Computed values

With SevenNet-0 (machine-learned potential), we obtain for Co3Cu4Al in P3m1, No. 156 a min. optical phonon freq. at Γ (imag. as negative) of 35.87 1/cm.
Calculations on ordered Mg0.5Zn0.5Se in P3m1, No. 156 with SevenNet-l3i5+D3(BJ) (machine-learned potential) yield a min. optical phonon freq. at Γ (imag. as negative) of 44.00 1/cm.